DFT results

Task: estimate the transition-state theory on ωB97M-V//r2SCAN+rVV10 result for HfCl4 adsorbed on a full inhibitor layer of tris(dimethylamino)(methyl)silane (bound by SiMe(NMe2)3 + H* → SiC5H15N2* + C2H7N; 1.4 per nm²), less one molecule per cell, on amorphous SiO2 with 4.1 OH per nm² (1.45 nm² cell) (remark: not checked against measurements; one patch of a glass that a learned potential made; the slab has a lower form; with estimated vibrations).
Answer: Arrhenius activation energy E$_{a}$,des for desorption of the intact molecule, T = 250 °C 1.59 eV, log10 k$_{des}$ (k$_{des}$ in s⁻¹) for desorption of the intact molecule at 150 °C -0.9, log10 k$_{des}$ (k$_{des}$ in s⁻¹) for desorption of the intact molecule at 250 °C 2.7 and log10 k$_{des}$ (k$_{des}$ in s⁻¹) for desorption of the intact molecule at 350 °C 5.2

Q: What does r2SCAN molecular dynamics give for the recoil ejection of Br from the surface of H-passivated Si(100)-2×1 (one H on every dimer atom) after H-to-Br exchange at an areal density of 0.8 nm⁻² (outermost Br atom with 1 Br-Si bond to the surface, 4.922 eV recoil along the outward surface normal, 1.18 nm² cell, 0 K, single trajectory)?
A: The largest force drawing Br back toward the surface is 2.21 eV/Å, the vertical rise Δz of Br at maximum force is 0.74 Å, the exit angle relative to the surface normal as the bromine breaks free is 19 deg, the lateral kinetic energy of the Br atom as it clears the surface is 0.08 eV, the lattice kinetic energy as the departing Br atom clears the slab is 0.38 eV and the max atomic displacement (slab atoms, at the time of Br escape) is 0.34 Å.

Q: What does LAK + Boltzmann transport with a constant mean free path give for CaPtSi (Pnma) (r2SCAN structure, axes b < a < c) (remark: not checked against measurements)?
A: The orbital magnetoresistance with the field perpendicular to the current (three-axis average, field × mean free path = 100 T nm) is 1.7 %, the orbital magnetoresistance with the field perpendicular to the current (three-axis average, field × mean free path = 1000 T nm) is 37 %, the orbital Δρ$_{∥}$/ρ$_{0}$ averaged over three axes at Bℓ = 100 T·nm is 0.74 % and the orbital Δρ$_{∥}$/ρ$_{0}$ averaged over three axes at Bℓ = 1000 T·nm is 18 %.

Task: estimate the DD-r2SCAN result for S on O's site in InGaZnO4 (P2/m) (with its cations ordered, on the O site with 2 Ga + 2 Zn neighbours at a mean 1.99 Å, net spin 1 μB at charge +3 and 0 μB at charge +2, in a metastable form at charge +3) (remark: one charge is never the lowest (negative U); an unsure charge correction; such values missed their lab check).
Answer: photon energy of vertical emission on electron capture at charge +3, if radiative 2.31 eV and vertical photoionisation energy for hole release from charge state +3 1.78 eV

Task: estimate the a collision-limit estimate on ωB97M-V//PBE0-D3(BJ) with Lindemann falloff result for the gas-phase reaction CH3C(O)CHO → CH3CO + HCO (remark: not checked against measurements).
Answer: log10 of the upper limit to the rate constant in s⁻¹ at 300 °C in 100 Pa of N$_{2}$ -9.1

Q: What does PBEsol ΔSCF on r2SCAN+rVV10 geometries give for a Si atom (in C6H18N3Si; bonded to 3 N, and to Ru of the surface) of reacted SiH(NMe2)3 (split into C6H18N3Si (on Ru) and H (on Ru)) on bare Ru(0001) slab (θ = 0.99 nm⁻²) (remark: not checked against measurements; other products may be lower)?
A: The core-level Si 2p3/2 binding-energy shift (relative to Si bonded to H and 3 N in gaseous SiH(NMe2)3, after adding the adsorbate-free surface's work function) is -0.24 eV.

Q: What does r2SCAN + Landauer transport give for Al at the Σ9 (111)/(-1-15)[1-10] asymmetric tilt grain boundary in fcc Cu (sitting substitutionally on Cu positions, solute excess counted as 1.0 solute atoms per nm²) (remark: this method missed its lab check on pure metals' clean boundaries; a lower structure may exist; may not be converged)?
A: The ΔRA relative to the clean boundary is 0.003 fΩ m², the specific resistance is 0.145 fΩ m², the mean electron reflectivity seen from the (111) grain is 13.6 %, the mean electron reflectivity seen from the ($\bar{1}$$\bar{1}$5) grain is 14.5 % and the ballistic Landauer conductance per unit area is 0.9653 ×10¹⁵ S/m².

Q: What does one-shot HSE06 on r2SCAN+rVV10 orbitals and geometries give for an unsupported 6-cation-layer (100) slab cleaved from ferroelectric o-Hf$_{0.5}$Zr$_{0.5}$O$_{2}$ (Pca21) (c as the polar axis, Hf layers alternating with Zr layers, each surface carrying 4 adsorbed H$_{2}$O per 26 Å²) (remark: not checked against measurements)?
A: The E − E$_{ref}$ (ref.: bulk monoclinic P21/c with isolated H$_{2}$O at 0 K) is -119.8 meV per cation and the bulk energy difference ΔE, parent phase minus monoclinic (P21/c) phase is 66.1 meV per cation.

Task: estimate the r²SCAN result for a silicon vacancy in zinc-blende carborundum (ground-state configuration in each charge state) (remark: the same atoms are lower as another defect; not checked against measurements).
Answer: relaxation volume in charge state +1 with the Fermi level at the valence band maximum 3.3 Å³, trace of the relaxation volume tensor for q = +1, E$_{F}$ at the CBM 2.8 Å³, biaxial strain coefficient of the defect formation energy ((001) plane, tensile positive), lowest value over all orientations, charge state +1, Fermi energy at the valence-band edge -72 meV/%, maximum dE_f/dε over defect orientations for biaxial tensile strain in the (001) plane, q = +1, E$_{F}$ at the VBM -58 meV/%, dE_f/dε for uniaxial stress ∥ [110] (ε > 0 in tension, q = +1, E$_{F}$ = E$_{VBM}$, min. over orientations) -65 meV/% and maximum strain derivative of the defect formation energy over orientations, uniaxial tension along [110], charge state +1, Fermi level at the VBM -12 meV/%

Q: What does PBEsol give for nickel monosilicide (#59) (structure optimized with r2SCAN, axes chosen so that c > b > a)?
A: The ballistic conductance per unit area across the (111) plane is 0.561 ×10¹⁵ S/m².

Q: What does B3LYP-D4/C-PCM with 12 explicit outer waters give for the aqueous [VO(O$_{2}$)(H$_{2}$O)$_{4}$]⁺ ion (pentagonal bipyramidal, singlet, ligand bound by 2 O; ligand, in any protonation state: peroxide)?
A: The V–O(ligand) distance (mean) is 1.859 Å, the mean distance from vanadium to its oxo oxygen atoms is 1.594 Å, the average V–OH₂ bond length is 2.121 Å, the number of solute–H···OH₂ hydrogen bonds to the outer waters is 8 and the hydrogen-bond number N$_{HB}$ (donor: outer waters, acceptor: solute) is 4.

Task: estimate the scalar-relativistic ωB97M-V result for an isolated pair of neutral Be atoms (lowest electronic state found, classical scattering by the repulsive part of the potential, by centre-of-mass energy) (remark: not checked against measurements).
Answer: transport cross section at 100 eV 0.817 Å², transport cross section at 300 eV 0.326 Å², transport cross section at 1000 eV 0.0939 Å² and transport cross section at 3000 eV 0.0228 Å²